When the Zn-Zr pair (Zn_Al–Zr_Al) in wurtzite AlN (charge -1, spin 1/2, about Cs symmetry, nucleus: Al with 4 N at 1.82 to 1.90 Å, 3.14 Å from the atom with the most spin, mean of 2 alike) is calculated with PBEsol on HSE06 geometries (remark: the isotropic part lacks core polarization), the a_iso(²⁷Al) is 3.97 MHz and the b(²⁷Al) = (A_∥ − A_iso)/2 is 0.97 MHz.
We ran RPBE//r²SCAN+rVV10 on the reaction Sn-O-H* + Zr(NMe2)4 → Sn-O-Zr(NMe2)3* + HNMe2 (next cycle's ligand exchange; following O-H* + SnCl4 → O-SnCl3* + HCl and then O-SnCl3* + H2O → O-SnCl2(OH)* + HCl and then O-SnCl2(OH)* + H2O → O-SnCl(OH)2* + HCl and then O-SnCl(OH)2* + H2O → O-Sn(OH)3* + HCl; the grafted Sn is bonded to one O and one OH of the surface) on hydroxylated α-cristobalite SiO2(101) (single silanols, 4.9 OH/nm²) (1.63 nm² supercell) (remark: not checked against measurements; the starting surface has a lower form) and found that its initial-state adsorption energy ΔE_ads (negative if energetically favourable) is -0.37 eV, its energy of the separated products relative to the separated reactants is -0.76 eV, its reaction energy ΔE from non-interacting reactants to adsorbed products, desorption not included is -1.35 eV and its ΔE for desorption of the volatile product is 0.59 eV.
When vacancy-assisted Mn migration in PtAl2 in Fm-3m (on the Al sublattice, in a pair with one Al vacancy) is calculated with PBEsol on r²SCAN geometries (remark: not checked against measurements), the impurity–vacancy binding energy (positive if attractive) is -0.01 eV.
When the second transition state of water-phase Si-N scission in the silicon nitride model Si(NH2)F2-N(SiH3)2 by a HF/H3PO4 etchant (3 further explicit waters, etchant at 1 mol/L, its parts already together, associative path; at this point: Si-O forms) is calculated with ωB97M-V/SMD//B3LYP-D4, the WBI(Si–N_leaving) is 0.72, the intrinsic atomic orbital partial charge on the central silicon atom is 1.93 e, the IAO partial charge of the leaving nitrogen atom is -1.34 e and the Si-O Wiberg bond order (forming bond) is 0.06.
When the Li-Sc pair (Li_Mg–Sc_Mg) in MgO in Fm-3m (charge +1, spin 1/2, about Cs symmetry, nucleus: O with 5 Mg at 2.06 to 2.11 Å and 1 Li at 2.07 Å, 2.99 Å from the atom with the most spin, mean of 2 alike) is calculated with HSE06 hybrid DFT (remark: HSE06, which gave the structure, may spread the hole too far), the ¹⁷O principal hyperfine coupling constant (smallest in magnitude) is 4.96 MHz, the ¹⁷O HFC principal value A_ii (second largest in magnitude) is 4.97 MHz, the ¹⁷O principal hyperfine coupling constant (largest in magnitude) is -23.8 MHz and the core contribution to the ¹⁷O Fermi contact term is 8.00 MHz.
We ran rev-vdW-DF2 on CH3CHOH adsorbed on the (111) face of iridium after preadsorption of 1.9 C5H4CH3 groups per nm² (surface cell area 1.61 nm²) and found that its minimum adsorbate–surface C–Ir distance is 2.10 Å, its length of the C–H bond in the adsorbed state is 1.10 Å, its C–C bond distance in the adsorbate is 1.51 Å, its length of the C–O bond in the adsorbed state is 1.48 Å and its length of the O–H bond in the adsorbed state is 0.99 Å.
We ran r2SCAN meta-GGA on the Mg-N pair (Mg_Ga–N_O) in beta-Ga2O3 (+3 charge state, on 6-fold gallium and 3-fold oxygen sites, in C1 symmetry) and found that its mean N–O distance (defect N to 2 O neighbours) is 1.352 Å and its net spin magnetic moment is 1 μ_B.
When MoCp2Cl2 adsorbed on Mo(110) precovered with 9.1 O per nm² (surface cell area 1.75 nm²) is calculated with r²SCAN+rVV10//rev-vdW-DF2 (remark: the same calculation in rev-vdW-DF2 missed its lab check on clean surfaces; an adsorbed state may be short-lived; it may split as it lands; it binds differently on the clean surface), the ΔΔE_ads vs. clean surface (positive = weaker binding) is 0.74 eV.
When Sn on Ga's site next to Zn on Ga's site in wurtzite GaN in P63mc (charge 0, atom: N with 2 Ga at 1.93 Å, 1 Sn at 2.02 Å and 1 Zn at 2.04 Å, 2.0 Å from the defect) is calculated with HSE06 ΔSCF on r²SCAN geometries (remark: such values missed their lab check), the N 1s binding energy shift with respect to the pristine bulk is -0.06 eV.
When a C atom (bonded to H, 2 C and Hf) of intact adsorbed HfCp(NMe2)3 on hydroxyl-covered wurtzite-type ZnO(0001) bearing 5.6 bridge-bonded OH groups per square nanometer (coverage 0.92 × 10¹⁴ cm⁻²) is calculated with PBEsol ΔSCF on r²SCAN+rVV10 geometries (remark: its lab check passed, but had no case like this; the slab has an unscreened polarization field; partly dissociated, with a bond stretched by over 18%; the slab's own field lowers the top's lines by roughly 0.2 eV against the substrate's; a bond of the surface opens), the binding energy E_b of the carbon 1s level with respect to the vacuum level of the surface without adsorbates (calibrated to one measured line) is 286.49 eV.
We ran ωB97M-V/SMD//B3LYP-D4 on the aqueous oxidation of the Si-H bond of SiH-H on an edge of a ten-atom cage cut from silicon and capped with H, as on a (100) face (a cluster model of silicon) by ClO⁻ (explicit solvation by 3 extra waters, 1 molar etchant, oxidation in more than one elementary step) (remark: this method missed its lab check; the change with temperature is unreliable; only the oxidant's O transfer was searched, and its Cl transfer may be much faster) and found that its Gibbs free energy barrier at 80 °C (largest rise from the reactants or any preceding minimum) is 105.2 kJ/mol and its decadic logarithm of the Eyring–Polanyi rate per bond in s⁻¹ at 80 °C with etchant at 1 mol dm⁻³ is -2.7.
We ran r2SCAN meta-GGA on wurtzite CdS, space group P6₃mc (No. 186), doped with Al at 2.78% of the Cd sites (5.5×10^20 cm^-3) (regular array of uncharged dopant atoms, r2SCAN+rVV10-optimized cell of the undoped host, spin-orbit effects omitted) (remark: the same calculation in HSE06 missed its lab check) and found that its calculated doped-minus-undoped band gap difference using the host-like band edges is -0.020 eV.
When BAs in F-43m (in uniaxial strain normal to (100), lateral lattice held) is calculated with HSE06 on r²SCAN geometries (remark: not checked against measurements), the ideal uniaxial strength at zero transverse strain (estimated at the strain where the r2SCAN stress peaks) is 55.4 GPa.
We ran rev-vdW-DF2//r²SCAN+rVV10 on the ligand transfer F* + TiCl4 → Cl* + TiFCl3, which hands Cl to a top Zr atom (originally bonded to 5 F and 3 O; already with 1 Cl in place of as many F) on fluorinated monoclinic ZrO2(-111) surface at a F coverage of 18.0 nm⁻² (1.33 nm² surface cell) (remark: not checked against measurements; the ligand ends on another atom; the starting surface has a lower form; the surface is metastable, as it has a lower form) and found that its net reaction energy including product desorption, relative to the separated reactants is 0.09 eV and its desorption energy of the gaseous reaction product is 0.06 eV.
We ran r2SCAN meta-GGA on a Zn atom (bonded to 3 O and 1 H; to 4 O without the defect; 1.78 Å from the defect) at an O vacancy holding two H (charge 0; as two H on metals; the missing O was bonded to 1 In, 1 Ga and 1 Zn; nearest metals Ga at 1.7 Å, Zn at 2.1 Å, In at 2.2 Å, Zn at 3.4 Å and Ga at 3.5 Å) in a-In–Ga–Zn–O with cation ratio In:Ga:Zn = 2:1:2 (remark: not checked against measurements; a learned potential made the glass; with the core hole its sign may differ) and found that its Zn 1s binding energy shift without final-state effects, relative to the Zn average in the defect-free film is 0.82 eV and its initial-state Zn 1s core-level binding energy shift relative to the same atom in the defect-free structure is 0.94 eV.
We ran ωB97M-V/SMD//B3LYP-D4 with no outer waters on [Ti(NH3)(OH)4(H2O)]⁰(aq) (distorted octahedron, spin multiplicity 1) and found that its intrinsic atomic orbital (IAO) charge of the Ti atom is 1.46 e, its intrinsic atomic orbital charge on the ammonia ligand is 0.19 e, its ⟨q_IAO⟩ of the OH ligands is -0.43 e, its aqua ligand charge (IAO) is 0.09 e and its IAO partial charge of the most positively charged hydrogen atom is 0.419 e.
When an S atom (bonded to Ti of the surface) of adsorbed atomic S on bare (100) face of TiN (coverage 0.86 × 10¹⁴ cm⁻²) is calculated with r²SCAN ΔSCF on r²SCAN+rVV10 geometries (remark: its lab check passed, but had no case like this; a bond of the surface opens), the S 2p3/2 core-level binding energy (CLBE, Fermi-level reference, aligned to one measured peak) is 159.91 eV.
When ZrCl4 on amorphous Si3N4 with fluorine at 4.3 per nm² and NH at 4.3 per nm² (intact molecule, surface coverage 0.86 nm^-2) is calculated with r²SCAN+rVV10 (remark: not checked against measurements; one small patch, and a learned potential made the glass; the surface is metastable, as it has a lower form), the ΔE_ads (negative means binding) is -0.97 eV.
We ran HISS on nitrogen vacancy near the interface of (1-100)-oriented GaN with Si3N4 (0.5 Å deep in GaN from interface 2, site coordinated by 3 Ga and 1 Si) (remark: one site in one model; a metastable level in HSE06; includes a wider rearrangement of the stack; involves a charge at which the stack's own anions bond to each other; not converged with the cell's size; the same calculation in HSE06 missed its lab check) and found that its (+3/+2) charge transition level above the VBM of GaN is 2.20 eV.
When Zn migration by the vacancy mechanism in Ta2C in P-3m1 (on Ta's site, paired with a vacancy of Ta) is calculated with optB86b-vdW on r²SCAN geometries (remark: not checked against measurements), the impurity–vacancy binding energy (positive if attractive) is 0.83 eV.
We ran rev-vdW-DF2 on an ordered monolayer of the amine C4H11N (R-NH2 → RNH2*, R = butyl) on bare WC(0001), ending in W (molecular coverage 5.47 nm⁻², 2 per periodic cell) and found that its number of gauche defects in the tails is 0 per cell, its average number of bonds to the surface is 1 per molecule and its bond length ⟨r(N_mol–W_surf)⟩ is 2.34 Å.
We ran r²SCAN-D4/SMD//B3LYP-D4 with no outer waters on ligand substitution in aqueous medium according to [Pt(C2H4NO2)(H2O)2]⁺ + C2H4NO2⁻ → [Pt(C2H4NO2)2] + 2 H2O (ligand, in any protonation state: glycinate) (remark: the same calculation in ωB97M-V/SMD missed its lab check; the method's mean absolute error on like measurements is 10.1 log units) and found that its log10 of the stability constant at 25 °C is 25.3.
We ran rev-vdW-DF2//r²SCAN+rVV10 on the etch step (*Ge)2(*GeH)Ge(OH) + HF(g) + HF(g) → (*Ge)2(*GeH)GeF + HF(g) + H2O(g) (HF replacing OH, with a second HF as the proton's relay) on (100)-oriented germanium (2×1 surface, 1 OH + 1 H on each dimer, all OH on one side of the dimer row) (at the Ge that loses its 1.80 Å bond, starting from O at 1.80 Å and Ge at 2.44, 2.45, 2.52 Å, 1.28 nm² surface cell) (remark: r2SCAN+rVV10 missed its lab check on barriers) and found that its activation energy from the adsorbed state is 0.62 eV, its TS energy relative to isolated reactants is -1.01 eV, its reverse barrier height measured from the adsorbed product state is 0.20 eV and its overall activation energy (maximum energy rise from any state to any later state, desorption included) is 1.35 eV.
We ran HSE06 hybrid DFT on a Ge vacancy near the HfO2/Ge(001) interface (d = 4.7 Å into Ge, interface 1, upper Ge (001)/HfO2, 4 Ge neighbours bonded to the site, E_F = VBM(Ge), referenced to Ge) (remark: one site in one model; not converged with the cell's size; not checked against measurements) and found that its E_form(q = -1) is 3.06 eV, its E_form(q = -2) is 3.23 eV and its E_form(q = -4) is 5.00 eV.
When an O atom (bonded to 3 Ga at 1.85 to 1.89 Å) (the 3rd highest in coupling of 3 such) in amorphous Ga-Zn-O with Ga:Zn = 5:1 (defect-free, melt-quenched sample 6) is calculated with r²SCAN with semicore states (remark: such values missed their lab check; a learned potential made the glass), the ¹⁷O quadrupolar coupling constant C_Q is 5.04 MHz.
We ran HSE06 hybrid DFT on the P-C pair (P_C–C_i) in 4H-SiC in P63mc (C site with quasi-cubic stacking, spin magnetic moments of 1 μB in the +2 charge state and 0 μB in the +1 charge state, with the +1 state in a metastable atomic configuration) (remark: the pair isn't bound at some charges; such barriers missed their lab check, and real ones can be far lower) and found that its classical thermal barrier for hole capture from the 1D configuration-coordinate model, starting charge state +1 is 0.12 eV and its Marcus activation energy for hole capture by the defect in charge state +1 is 0.19 eV.
We ran r2SCAN meta-GGA on zinc-blende SiC (3C, F-43m) with 3.12% Mn substitution on the C sublattice (1.5×10²¹ dopants/cm³) (periodic charge-neutral dopants, lattice of the undoped crystal from r2SCAN, site point group m, no spin-orbit coupling) (remark: not checked against measurements; another form is close in energy, and other methods may prefer it; the valence band edge is ill-defined) and found that its calculated band center of the majority-spin Mn d states within the gap relative to E_VBM is 0.41 eV, its calculated lower band edge of the majority-channel Mn d gap level with respect to the VBM is -0.60 eV, its calculated upper band edge of the in-gap Mn d level (majority spin) above the VB edge is 1.04 eV, its majority-spin in-gap Mn d level occupation is 100 % and its Mn contribution to the Mn d level within the band gap, majority-spin channel is 63 %.
We ran r²SCAN molecular dynamics on the recoil ejection of RuH from the surface of Ru(0001), with a full layer of H in fcc hollows (RuH kicked as a unit along the outward surface normal, shared ligands included, 9 Ru-Ru, 2 Ru-H and 2 H-Ru surface bonds, Ru 1.04 Å below the topmost atom, 1.01 nm² supercell, T = 0 K, one 8.631 eV recoil trajectory, fragment taken as the kicked atoms with whatever ligands clung to them, less any lost) and found that its backward pull on the departing fragment at 140.86 fs is 1.41 eV/Å and its backward pull on the departing fragment at 187.72 fs is 0.68 eV/Å.
We ran GGA-PBEsol on the band of the Zn-O stretch of O bonded to two Ga and two Zn (mixed with the Zn-C stretch of CH2 bonded to C and Zn; one mode per cell) at the reacting site after the step O-H* + ZnEt2 → O-ZnEt* + C2H6 on amorphous InGaZnO4 with 6.9 OH per nm² (1.2 nm² cell) (remark: one small patch, and a learned potential made the glass; the product may have lower forms) and found that its bond length averaged over the stretching bonds is 1.922 Å.
When a shorted capacitor of polar (Pca21) Hf0.5Zr0.5O2 (001) between N-ended NbN(111) electrodes (8 cation planes thick, ordered alloy, rock-salt NbN strained to fit the film, abrupt single-domain model, polarization counted from cubic fluorite) is calculated with RPBE on r²SCAN+rVV10 geometries (remark: not checked against measurements; an electrode reconstructed), the out-of-plane electric field E_film (negative if opposed to the polarization P) is 9.5 MV/cm.
When N2 adsorbed on Si(111), with one Cl on each top Si atom (coverage 0.87 per nm², intact) is calculated with r²SCAN+rVV10, the shortest non-bonded adsorbate N to surface Cl distance is 3.50 Å and the maximum adsorption-induced N–N bond length change is 0.001 Å.
When C trapped at a vacancy of Ta in Ta2N in P-31m (5 Ta around C, host N atoms off their lattice positions, vacancy creation counted, references diamond and pure Ta) is calculated with PBEsol on rescaled r²SCAN geometries (remark: not checked against measurements), the heat of solution without zero-point correction is 2.31 eV.